Calculations on the Rh(111) surface reaction step RhCl(PF3)2(s) + BH2(s) → Rh(PF3)2(s) + BH2Cl(s), with (s) denoting an adsorbed surface species with harmonic transition-state theory on rev-vdW-DF2 (remark: this method missed its lab check on barriers; further bonds break past the saddle) yield a log10 of the forward rate constant in s⁻¹ (200 °C, per site at unit coverages) of 7.9, a log10 of the forward rate constant in s⁻¹ (300 °C, per site at unit coverages) of 8.7, a log10 of the forward rate constant in s⁻¹ (400 °C, per site at unit coverages) of 9.3 and a log10 of the backward rate constant in s⁻¹ (300 °C, per site at unit coverages) of 11.1.
Calculations on an O atom (bonded to 1 In, 2 Ga and 1 Zn; 2.79 Å from the defect) at interstitial H (charge -1; as H on metal; nearest metals In at 1.8 Å, Ga at 2.7 Å, Ga at 2.7 Å, Zn at 2.8 Å and Zn at 2.9 Å) in amorphous InGaZnO_x (In/Ga/Zn molar ratio 1/3/2) with HSE06 on r2SCAN geometries (remark: such values missed their lab check; a learned potential made the glass; usually not the lowest form at this charge) yield a quadrupole coupling C_Q of ¹⁷O of -2.37 MHz.